{"compound": "β-Si3N4(0001) surface with 6.0 NH2/nm² and 6.0 NH/nm²", "system": "reaction N-H* + YCp3 → N-Y(C5H5)2* + CpH (first ligand exchange), 1.50 nm² supercell", "method": "r²SCAN+rVV10", "energy of the slab's highest occupied state with respect to vacuum prior to reaction [eV]": -4.24, "lowest unoccupied energy level of the starting slab with respect to vacuum [eV]": -0.54, "outward dipole change Δμ per cell (TS − initial surface) [e Å]": -0.13, "net Hirshfeld charge on the reacting N centre at the saddle point [e]": -0.38}
{"compound": "α-Ga2O3 (R-3c) with 1.56 % of the Ga atoms substituted by Nb, i.e. 6.5×10²⁰ Nb per cm³", "system": "periodically doped with neutral impurities, r2SCAN cell parameters from before doping, excluding SOC", "method": "r²SCAN", "remark": "the same calculation in HSE06 missed its lab check; dopant states pin the Fermi level, so the carrier count is an estimate", "Fermi energy EF above the valence-band maximum (VBM) [eV]": 3.949}
{"compound": "Nb (columbium)", "space_group": "No. 229", "system": "free-standing (110) slab, 0.7 nm thick,, 3-atomic-layer slab, ordered H adsorption on the top side at a coverage of 6.4 × 10¹⁴ atoms/cm², conduction along [001] at 300 K", "method": "RPBE on rescaled r²SCAN geometries", "remark": "not checked against measurements", "Sharvin conductance per unit width with EF shifted by -0.2 eV [G₀/nm]": 12.9, "Sharvin conductance per unit width with EF shifted by -0.1 eV [G₀/nm]": 13.3, "Sharvin conductance per unit width with EF shifted by +0.1 eV [G₀/nm]": 11.9, "Sharvin conductance per unit width with EF shifted by +0.2 eV [G₀/nm]": 11.6}
{"compound": "H-terminated Si0.5Ge0.5(100)-(2×1) (one H per dimer atom) after addition of 2.4 HF per nm²", "system": "recoil ejection of F from the surface, F recoil perpendicular to and away from the surface, outermost site, 1 F–Si surface bond, cell area 1.22 nm², 0 K", "method": "r²SCAN", "F–Si bond length to the surface before the recoil [Å]": 1.59, "Bader partial charge on the recoil fluorine atom before it is kicked [e]": -0.84}
{"compound": "Ru (elemental ruthenium)", "space_group": "No. 194", "system": "zirconium atoms randomly occupying ruthenium lattice sites, defect-to-lattice-site ratio 12.0:100", "method": "GGA-PBEsol", "density [g/cm³]": 11.8, "volume dilatation referred to a perfect lattice of as many sites (uncertain by no less than 0.5 percentage points) [%]": 6.3}
{"compound": "XeF2 adsorbed on germanium (100)-(2×1) with one OH and one H on every dimer, the OH groups lined up on the same side of the row", "system": "coverage 0.78 per nm², reacted: split into Xe (unbound) and 2 × F (on Ge), 2 Xe-F bonds opened", "method": "r²SCAN+rVV10", "remark": "not checked against measurements; other products may be lower", "E_ads for reactive adsorption from the gas phase (negative if exothermic) [eV]": -5.56}
{"compound": "a-In–Ga–Zn–O with cation ratio In:Ga:Zn = 10:1:1", "system": "O atom (bonded to 3 In and 1 Zn; 3.21 Å from the defect) at an O vacancy (charge 0; the missing O was bonded to 3 In and 1 Zn; nearest metals In at 2.1 Å, In at 2.1 Å, Zn at 2.6 Å, In at 2.9 Å and Zn at 3.7 Å)", "method": "r²SCAN", "remark": "not checked against measurements; a learned potential made the glass; with the core hole its sign may differ", "O 1s binding energy shift in the initial-state approximation, relative to the O mean in the pristine film [eV]": 0.45, "ΔEB(O 1s, initial state) with respect to the same site in the defect-free cell [eV]": 0.25}
{"compound": "rock-salt AlN co-doped with 4.17 at.% Li and 4.17 at.% P (cation basis)", "system": "stress-free, Al44Li2P2N48 SQS supercell, one configuration", "method": "r²SCAN+rVV10", "mean qB(Al) [e]": 2.54, "mean qB(P) [e]": 3.11, "mean qB(Li) [e]": 0.88, "mean qB(N) [e]": -2.50}
{"compound": "unsupported 6-cation-layer (111) slab cleaved from ferroelectric o-ZrO2 (Pca21)", "system": "Si-doped in the outermost cation plane of the negative polar face, 1 Zr replaced per 1×2 cell of 92 Å², 2 H⁺ per cell added to that face and 2 OH⁻ to the positive face, polar axis c", "method": "r²SCAN+rVV10", "remark": "not checked against measurements; sensitive to the arrangement of H", "change in vacuum-level offset upon doping (positive-polarization face minus negative-polarization face) [eV]": -0.28}
{"compound": "CdTe (cadmium(II) telluride)", "space_group": "No. 216", "system": "tensile axis ∥ [221], all other σij = 0", "method": "r²SCAN", "strain energy at 1% tensile strain [meV atom⁻¹]": 0.5, "strain energy at 2.5% tensile strain [meV atom⁻¹]": 3.1, "strain energy at 5% tensile strain [meV atom⁻¹]": 12.0, "strain energy at 7.5% tensile strain [meV atom⁻¹]": 26.2, "strain energy at 10% tensile strain [meV atom⁻¹]": 44.9, "strain energy at 12.5% tensile strain [meV atom⁻¹]": 67.3}
{"compound": "BH2 adsorbed on Mo(110) precovered with 2.7 N(CH3)2 per nm²", "system": "1.12 nm² cell", "method": "RPBE//rev-vdW-DF2", "remark": "the same calculation in rev-vdW-DF2 missed its lab check on clean surfaces", "ΔEf [BH3(g)/H2(g) reference] [eV]": -2.06, "E_ads − E_ads(clean surface), positive if weaker [eV]": -0.01}
{"compound": "V2AlC", "space_group": "P63/mmc", "system": "interstitial Cr", "method": "RPBE on r²SCAN geometries", "remark": "not checked against measurements", "solution energy of Cr relative to bulk Cr [eV]": 3.84}
{"compound": "amorphous Al2O3/amorphous InGaZnO4 heterostructure", "system": "Zn atom (bonded to 3 O at 1.90 to 1.92 Å; 2.7 Å from the defect's centre; 1.7 Å into the amorphous InGaZnO4 from the interface) at an O vacancy with added S (charge +6; 2.3 Å into the amorphous InGaZnO4 from the interface) in a stack", "method": "r²SCAN ΔSCF on HSE06 geometries", "remark": "atoms' shifts narrowly missed their lab check; one small model of the interface; includes a wider rearrangement of the stack; an unsure alignment; atoms move off their sites; the passivant doesn't stay bonded at the defect", "ΔBE (Zn 2p, same atom, with defect minus without) [eV]": 1.33}
{"compound": "gaseous PH2(NHMe)", "system": "name: (methylamino)phosphine", "method": "binary-encounter-Bethe (BEB) theory on G0W0 levels//ωB97X-D3(BJ)", "remark": "this method missed its lab check", "total electron ionization (EI) cross-section maximum [Å²]": 10.1}
{"compound": "4H-carborundum", "space_group": "No. 186", "system": "Ta at the Si position, 4H polytype, charge 0, spin 1/2, on the quasi-cubic site of Si, about C1 symmetry, nucleus: Si with 4 C at 1.85 to 1.89 Å, 3.18 Å from the atom with the most spin, mean of 2 alike", "method": "HSE", "remark": "not fully relaxed", "integrated spin magnetization in the atom's Voronoi volume [electrons]": 0.013, "Ns↑ − Ns↓ in the atom's PAW sphere [electrons]": 0.003, "PAW-sphere p spin population of the atom [electrons]": 0.004, "atomic d spin population ρd (PAW sphere) [electrons]": 0.001}
{"compound": "alpha-quartz SiO2", "space_group": "P3221", "system": "Zr on Si's site next to Zr on Si's site, net spin 0 μB at charge 0 and 1 μB at charge -1, in a metastable form at charge 0", "method": "HSE", "remark": "the same atoms are lower as another defect; the pair isn't bound at some charges", "ΔQ (0/-1) [amu^½ Å]": 4.82, "largest atomic displacement between the 0 and -1 charge states [Å]": 0.52}
{"compound": "amorphous In-Zn mixed oxide with a molar In-to-Zn ratio of 1:1", "system": "Zn atom (bonded to 4 O at 1.97 to 1.99 Å), defect-free, melt-quenched sample 7", "method": "LAK on r²SCAN geometries", "remark": "such values missed their lab check; a learned potential made the glass", "QCC C_Q for Zn-67 [MHz]": -15.8}
{"compound": "TaC", "space_group": "Fm-3m", "system": "free-standing 0.45 nm thick (100) film, 2 atomic layers, 300 K, current along [001]", "method": "r²SCAN", "remark": "not checked against measurements", "Sharvin conductance per unit width with EF shifted by -0.2 eV [G₀/nm]": 5.21, "Sharvin conductance per unit width with EF shifted by -0.1 eV [G₀/nm]": 5.27, "Sharvin conductance per unit width with EF shifted by +0.1 eV [G₀/nm]": 5.97, "Sharvin conductance per unit width with EF shifted by +0.2 eV [G₀/nm]": 6.02}
{"compound": "an extra Ir atom in amorphous La2Hf2O7", "system": "charge +1, Fermi level at mid-gap, mean over cells' lowest sites", "method": "PBEsol on r²SCAN geometries", "remark": "not checked against measurements; a learned potential made the glass", "solution energy referenced to bulk Ir [eV]": 2.58, "solution energy with a gas-phase Ir atom as reference [eV]": -5.80}
{"compound": "tetragonal (P42/nmc) phase of HfO2 doped with Lu on 6.25% of cation sites, with 1.56% of the O sites vacant for charge compensation", "system": "coherent with the (001) plane of the polar phase at -2% biaxial strain, in its own most stable orientation, one SQS supercell (Hf30Lu2O63)", "method": "r²SCAN+rVV10", "V/N_cation [Å3]": 32.28, "(σxx + σyy)/2 with z along the plane normal, tensile positive [GPa]": -7.8}
{"compound": "InF3(01-12)", "system": "ligand transfer F* + BCl3 → Cl* + BFCl2, which hands Cl to a top In atom (originally bonded to 6 F; already with 2 Cl in place of as many F), 1.17 nm² cell", "method": "r²SCAN+rVV10", "remark": "not checked against measurements; other bonds change too", "reaction energy from the separated reactants to the adsorbed products, before desorption [eV]": -1.26}
{"compound": "bare W(110)", "system": "Cl atom (bonded to 3 W of the surface) of reacted SiH3Cl (split into SiH3 (on W) and Cl (on W)), coverage 0.88 per nm²", "method": "PBEsol ΔSCF on r²SCAN+rVV10 geometries", "remark": "not checked against measurements; other products may be lower", "Cl 2p3/2 BE shift (after adding the work function of the surface without adsorbates, reference: Cl attached to Si in SiH3Cl vapor) [eV]": -1.67}
{"compound": "Si(110), with one H on each top Si atom", "system": "etch step (*Si)(*SiH)Si(OH)2 + HF(g) → (*SiH)SiF(OH)2 + *SiH (HF breaking the Si-Si back bond; once the site has reacted with 1 H2O), 1.25 nm² cell", "method": "HSE06-D3(BJ)//r²SCAN+rVV10 with a CCSD(T) cluster correction", "remark": "not checked against measurements", "adsorption energy ΔE_ads of the unreacted species (more negative = more strongly bound) [eV]": -0.47, "energy of reaction (infinitely separated reactants to product) [eV]": -2.05}
{"compound": "InAl3P4", "space_group": "P-43m", "system": "Sc on Al's site, an ordered alloy", "method": "HSE", "single stable charge state of the dopant [e]": 0.00}